According to rev-vdW-DF2, the bond scission of adsorbed SiHF that gives SiF* and H* on iridium (111) (remark: this method missed its lab check; the saddle is mainly another motion than the bond's breaking) has an activation barrier relative to the adsorbed reactant of 0.05 eV.